Calculated properties

LiVS2 (P-3m1), (01-11) surface, ending in S over V by r2SCAN → work function 5.97 eV